Computed values

With mBEEF, we obtain for I_S (site 3 of 3) in hexagonal Ga₂S₃ (substitution level 1/18) (remark: doubtful: it includes the strain energy of another functional's geometry) a ΔE_sub of 1.95 eV.
With GGA-PBEsol, we obtain for Ni_Pd in tetragonal In5 Pd1 Zr1 [P4/mmm] (substitution level 1/4) a ΔE_sub of 0.69 eV.
With r2SCAN+D3(BJ), we obtain for Ti substituting for Ba in BaZrO3 [I4/mcm] (1 in 6) (remark: doubtful: it includes the strain energy of another functional's geometry) a ΔE_sub of 3.67 eV.
Calculations on Sc substituting for Zr (site 1 of 2) in HfZrSe2Te2 [P3m1] (1 in 6) with PET-OMAD-S (machine-learned potential) (remark: doubtful: it includes the strain energy of another functional's geometry) yield a ΔE_sub of -0.26 eV.
Calculations on Fe_Cr (site 2 of 4) in trigonal Cr8 Ga1 Ta3 [P3m1] (substitution level 1/24) with r2SCAN-L (remark: doubtful: it includes the strain energy of another functional's geometry) yield a ΔE_sub of -0.20 eV.
With SevenNet-0 (machine-learned potential), we obtain for Cd_Mg (site 2 of 2) in tetragonal Mg4 Sc1 Se5 [I4/mmm] (substitution level 1/20) a ΔE_sub of 1.42 eV.
With r²SCAN, we obtain for Sn_In (next to 4 Ag and 6 Au) in monoclinic Ag2 Au3 In3 [C2/m] (substitution level 1/9) a ΔE_sub of 0.35 eV.
With PET-OMat-S (machine-learned potential), we obtain for Al substituting for Pd in PdNiGe [P4/nmm] (1 in 8) a ΔE_sub of 1.20 eV.
Calculations on Pd_Ni in trigonal B1 Ni2 Sc1 [P3₂12] (substitution level 1/18) with GGA-PBEsol yield a ΔE_sub of -0.06 eV.
Calculations on Ni_Al in orthorhombic Al2 Pd5 Y1 [Fmmm] (substitution level 1/8) with PET-OMat-S (machine-learned potential) yield a ΔE_sub of 1.53 eV.
Calculations on Pb_In (site 2 of 2) in orthorhombic In2 N7 Sc2 Y3 [Imm2] (substitution level 1/4) with AM05 (remark: doubtful: it includes the strain energy of another functional's geometry) yield a ΔE_sub of 2.13 eV.
Calculations on S substituting for O in cubic ReO3 [Pm-3m] (1 in 24) with HSE (remark: doubtful) yield a ΔE_sub of 4.08 eV.
Calculations on Se_Te (site 2 of 3) in monoclinic Sc3 Si1 Te2 [C2/m] (substitution level 1/12) with LDA (remark: doubtful: it includes the strain energy of another functional's geometry) yield a ΔE_sub of -0.75 eV.
Calculations on Co_Si in orthorhombic ordered Sn₀.₂₅Si₀.₂₅Ge₀.₅ [Amm2] (substitution level 1/8) with LDA (remark: doubtful: it includes the strain energy of another functional's geometry) yield a ΔE_sub of 1.52 eV.
Calculations on As substituting for Ir in A15 V3Ir [Pm-3n] (1 in 8) with HSE (remark: doubtful: it includes the strain energy of another functional's geometry) yield a ΔE_sub of 0.89 eV.
Calculations on Ti_Sc (13-fold site) in rhombohedral Ge2 Sc3 [R-3] (substitution level 1/18) with HSE yield a ΔE_sub of 0.74 eV.